- hexagonal intermetallic DyPtIn in P-62m: r2SCAN number of 5d electrons per dysprosium atom in filled states 2.1, occupied Dy 5d band centre relative to EF -2.63 eV, number of 5d electrons per platinum atom in filled states 9.0, occupied Pt 5d band centre relative to EF -3.41 eV, number of 5s electrons per indium atom in filled states 1.1, occupied In 5s band centre relative to EF -5.99 eV
- trigonal MoWTeSe2S in P3m1: r²SCAN+rVV10 number of 5p electrons per tellurium atom in filled states 4.1, occupied Te 5p band centre relative to EF -3.47 eV, number of 4p electrons per selenium atom in filled states 4.2, occupied Se 4p band centre relative to EF -3.89 eV, number of 3p electrons per sulfur atom in filled states 4.3, occupied S 3p band centre relative to EF -4.34 eV